Calculated properties

At the r2SCAN+rVV10 level, one Xe atom in densified amorphous SiO2 (at one cell's bottleneck, in a ring of 9 Si and 9 O atoms, centred 1.83 Å from the nearest atom of the undisturbed glass, closest contact Xe to O 2.68 Å, at the transition state) (remark: the glass is a bond-switching model) shows a harmonic wavenumber of the guest with the glass held still (highest mode) of 190 cm-1 and a harmonic wavenumber of the guest with the glass held still (2nd highest mode) of 110 cm-1.

According to r2SCAN+rVV10, one HCl molecule in hydrogen-free silicon oxycarbide glass with 9 atomic percent carbon (simulated as Si42C10O64) (at the transition state in one cell's bottleneck window, ringed by 10 silicon, 1 carbon and 9 oxygen atoms, centered 2.32 Å from the nearest atom of the unperturbed matrix, closest approach 1.65 Å between hydrogen and oxygen) (remark: the glass is a bond-switching model; for the intact gas, which may also react with the glass; the top is approximate, as no saddle converged) has a harmonic wavenumber of the guest with the glass held still (highest mode) of 2370 cm-1, a harmonic wavenumber of the guest with the glass held still (2nd highest mode) of 900 cm-1, a harmonic wavenumber of the guest with the glass held still (3rd highest mode) of 580 cm-1, a harmonic wavenumber of the guest with the glass held still (4th highest mode) of 280 cm-1 and a harmonic wavenumber of the guest with the glass held still (5th highest mode) of 210 cm-1.

At the r2SCAN+rVV10 level, one CO2 molecule in organosilicate glass (SiCOH) with one methyl group to each Si (modelled as Si22C22O33H66) (at one cell's lowest site, centred 2.42 Å from the nearest atom of the undisturbed glass, closest contact O to H 2.48 Å, at rest) (remark: the glass is a bond-switching model) shows a harmonic wavenumber of the guest with the glass held still (highest mode) of 2410 cm-1, a harmonic wavenumber of the guest with the glass held still (2nd highest mode) of 1360 cm-1, a harmonic wavenumber of the guest with the glass held still (3rd highest mode) of 640 cm-1, a harmonic wavenumber of the guest with the glass held still (4th highest mode) of 630 cm-1, a harmonic wavenumber of the guest with the glass held still (5th highest mode) of 120 cm-1 and a harmonic wavenumber of the guest with the glass held still (6th highest mode) of 90 cm-1.

According to r2SCAN+rVV10, one triplet O2 molecule in porous OSG (SiCOH) with CH3/Si = 2/3 (Si27C18O45H54 cell) (most favorable site in one cell, center to nearest glass atom 2.9 Å before insertion, shortest contact after insertion 2.65 Å for O–H, no thermal motion) (remark: the glass is a bond-switching model; the search can miss sites where the gas takes an electron or reacts) has a harmonic wavenumber of the guest with the glass held still (highest mode) of 1640 cm-1, a harmonic wavenumber of the guest with the glass held still (2nd highest mode) of 70 cm-1, a harmonic wavenumber of the guest with the glass held still (3rd highest mode) of 50 cm-1, a harmonic wavenumber of the guest with the glass held still (4th highest mode) of 40 cm-1 and a harmonic wavenumber of the guest with the glass held still (5th highest mode) of 30 cm-1.

According to r2SCAN+rVV10, one H2 molecule in Si36N22C28H54 model of a-SiCN:H at 39 at% H (at the transition state in the bottleneck of one cell, centered 1.96 Å from the nearest atom of the unperturbed glass, shortest contact H···H 1.84 Å) (remark: the glass is a bond-switching model) has a harmonic wavenumber of the guest with the glass held still (highest mode) of 4380 cm-1, a harmonic wavenumber of the guest with the glass held still (2nd highest mode) of 490 cm-1, a harmonic wavenumber of the guest with the glass held still (3rd highest mode) of 370 cm-1, a harmonic wavenumber of the guest with the glass held still (4th highest mode) of 290 cm-1 and a harmonic wavenumber of the guest with the glass held still (5th highest mode) of 190 cm-1.

At the r2SCAN+rVV10 level, one NO molecule in a-Si:H (10% H, H12Si108 cell) (most favorable site in one cell, center to nearest glass atom 2.74 Å before insertion, shortest contact after insertion 2.59 Å for O–H, no thermal motion) (remark: a learned potential made the glass; the search can miss sites where the gas takes an electron or reacts; for the intact gas, which may also react with the glass) shows a harmonic wavenumber of the guest with the glass held still (highest mode) of 1840 cm-1, a harmonic wavenumber of the guest with the glass held still (2nd highest mode) of 140 cm-1, a harmonic wavenumber of the guest with the glass held still (3rd highest mode) of 100 cm-1, a harmonic wavenumber of the guest with the glass held still (4th highest mode) of 90 cm-1, a harmonic wavenumber of the guest with the glass held still (5th highest mode) of 60 cm-1 and a harmonic wavenumber of the guest with the glass held still (6th highest mode) of 50 cm-1.

According to r2SCAN+rVV10, one CH4 molecule in hydrogenated a-C containing 36 atom % H (C96H54 supercell) (at one cell's bottleneck, in a ring of 28 C atoms, centred 1.35 Å from the nearest atom of the undisturbed glass, closest contact H to H 1.75 Å, at the transition state) (remark: the glass is a bond-switching model) has a harmonic wavenumber of the guest with the glass held still (highest mode) of 3430 cm-1, a harmonic wavenumber of the guest with the glass held still (2nd highest mode) of 3200 cm-1, a harmonic wavenumber of the guest with the glass held still (3rd highest mode) of 3170 cm-1, a harmonic wavenumber of the guest with the glass held still (4th highest mode) of 3060 cm-1, a harmonic wavenumber of the guest with the glass held still (5th highest mode) of 1560 cm-1 and a harmonic wavenumber of the guest with the glass held still (6th highest mode) of 1530 cm-1.

At the r2SCAN+rVV10 level, one CO2 molecule in amorphous SiOCN with 11% H (modelled as Si40O40N18C10H14) (at one cell's bottleneck, in a ring of 10 Si, 3 C and 7 O atoms, centred 1.48 Å from the nearest atom of the undisturbed glass, closest contact O to H 2.06 Å, at the transition state) (remark: the glass is a bond-switching model; for the intact gas, which may also react with the glass) shows a harmonic wavenumber of the guest with the glass held still (highest mode) of 2410 cm-1, a harmonic wavenumber of the guest with the glass held still (2nd highest mode) of 1350 cm-1, a harmonic wavenumber of the guest with the glass held still (3rd highest mode) of 640 cm-1, a harmonic wavenumber of the guest with the glass held still (4th highest mode) of 610 cm-1, a harmonic wavenumber of the guest with the glass held still (5th highest mode) of 250 cm-1 and a harmonic wavenumber of the guest with the glass held still (6th highest mode) of 220 cm-1.